Calculations on migration of the complex of substitutional Si and a vacancy on Al sites along the Σ3 (112) symmetric tilt grain boundary about [1-10] in CsCl-structured IrAl with GGA-PBEsol (remark: not checked against measurements) yield a defect formation energy at the boundary minus that of the same defect in bulk IrAl of 0.06 eV.